ScInO3 (R32, no. 155), Hg-for-In substitution, 1 in 8; PBE; total spin magnetic moment of the cell 1 μB; maximum site-projected spin moment 0.128 μB